Simulation summary

## gas-phase reaction cyclo[C(CH2CH3)(SiCl3)CHCHCHCH] → cyclo[C(SiCl3)CHCHCHCH] + C2H5
RPBE//PBE0-D3(BJ) results
heat of reaction, ΔH, at 298 K: 223.0 kJ/mol